{"formula": "Pb2CdSnTe4", "sg": "P2/m", "xc": "hybrid DFT (HSE06)", "volume per atom [Å3/atom]": 32.1}